Within AMSET without the carriers' screening of phonons (r²SCAN's bands fitted to HSE06's, with spin-orbit coupling), CdSbP (space group No. 5) (temperature: 600, bands: hse06, carriers: electrons, doping: 19) is found to have an electron POP scattering rate at 600 K (undoped crystal) of 48.2 per ps and an AMSET-predicted Seebeck coefficient α at 600 K for 10¹⁹ cm⁻³ electron doping of -263 μV K⁻¹.
Within AMSET without the carriers' screening of phonons (r²SCAN's bands fitted to HSE06's, with spin-orbit coupling), ZnGeAsP (space group No. 9) (temperature: 600, bands: hse06, carriers: electrons, doping: 19) is found to have an electron POP scattering rate at 600 K (undoped crystal) of 15.3 per ps and an AMSET-predicted Seebeck coefficient α at 600 K for 10¹⁹ cm⁻³ electron doping of -346 μV K⁻¹.